{"formula": "C8H13NO5S", "sg": "Cmc21", "xc": "r2SCAN+rVV10", "H–N nearest-neighbor distance [Å]": 1.02, "C–H nearest-neighbor distance [Å]": 1.09, "C–O nearest-neighbor distance [Å]": 1.21, "O–S nearest-neighbor distance [Å]": 1.50}
{"formula": "TaMoNi6", "sg": "Pmm2", "xc": "r2SCAN", "closest Ni–Ni contact distance [Å]": 2.46, "Mo–Ni nearest-neighbor distance [Å]": 2.51, "Ta–Ni nearest-neighbor distance [Å]": 2.51}
{"formula": "Mn-Sn compound Mn3Sn2", "sg": "R-3m", "xc": "r2SCAN", "logarithmic volume derivative of the magnetic moment": 0.94, "bulk modulus under hydrostatic loading [GPa]": 47.0}
{"formula": "C4H6N2O7SSr", "sg": "P-1", "xc": "r2SCAN+rVV10", "electron occupation of the 2p subshell per carbon atom": 2.2, "band center ε_2p − E_VBM of occupied C states [eV]": -5.68, "electron occupation of the 2p subshell per oxygen atom": 4.9, "band center ε_2p − E_VBM of occupied O states [eV]": -2.99, "electron occupation of the 2p subshell per nitrogen atom": 3.6, "band center ε_2p − E_VBM of occupied N states [eV]": -3.60}
{"formula": "La4AlSn3", "sg": "Pmm2", "xc": "r2SCAN", "DOS at the Fermi level (SOC included) [per eV per atom]": 0.52}
{"formula": "La-Ni-Pd-Sn compound La2NiPd3Sn4", "sg": "P-4m2", "xc": "r2SCAN", "ΔEf [eV per atom]": -0.77}
{"formula": "C4H5CuN2S3", "sg": "P21/c", "xc": "HSE06", "calculated band gap [eV]": 2.91}
{"formula": "Zr-Ta-Sn compound ZrTaSn", "sg": "I4/mmm", "xc": "r2SCAN", "shear modulus μ [GPa]": 46.5, "Young's modulus of elasticity [GPa]": 125, "ν": 0.35, "ρ [g/cm³]": 10.2, "bulk modulus under hydrostatic loading [GPa]": 138, "A^U": 6.3}
{"formula": "calcium metaniobate", "sg": "Pbcn", "xc": "r2SCAN", "bulk elastic modulus [GPa]": 108}
{"formula": "MnF2", "sg": "P42/nmc", "xc": "r2SCAN+U", "⟨μ_spin(Mn)⟩ including induced moments [Bohr magnetons]": 5}
{"formula": "CsSbSe2", "sg": "P21/c", "xc": "r2SCAN+rVV10", "shear modulus μ [GPa]": 8.9, "Young's modulus of elasticity [GPa]": 23.2, "ν": 0.30, "ρ [g/cm³]": 4.87, "bulk modulus under hydrostatic loading [GPa]": 17.6, "A^U": 1.7, "experiment": "density = 4.92 g/cm³ (direct density measurement)"}
{"formula": "hexagonal ReB2", "sg": "P63/mmc", "xc": "r2SCAN", "spectral reflectance R(λ) at 450 nm [%]": 48, "spectral reflectance R(λ) at 550 nm [%]": 43, "spectral reflectance R(λ) at 633 nm [%]": 37, "spectral reflectance R(λ) at 650 nm [%]": 36}
{"formula": "CH6Cl5Hg2N3", "sg": "C2221", "xc": "r2SCAN+rVV10", "N–H nearest-neighbor distance [Å]": 1.01, "C–N nearest-neighbor distance [Å]": 1.33, "Hg–Cl nearest-neighbor distance [Å]": 2.34}
{"formula": "FeZnGe", "sg": "Pmmm", "xc": "r2SCAN", "mean imaginary dielectric constant ε₂ due to interband transitions at wavelengths of 800 to 2500 nm": 20}
{"formula": "Ca-Al compound Ca8Al", "sg": "I4/mmm", "xc": "r2SCAN", "second-order elastic constant C11 [GPa]": 42.1, "second-order elastic constant C12 [GPa]": 4.9, "second-order elastic constant C13 [GPa]": 15.9, "second-order elastic constant C33 [GPa]": 29.0, "second-order elastic constant C44 [GPa]": 21.7, "second-order elastic constant C66 [GPa]": 5.1}
{"formula": "AsSbSr3", "sg": "P21/c", "xc": "HSE06", "calculated band gap [eV]": 1.13}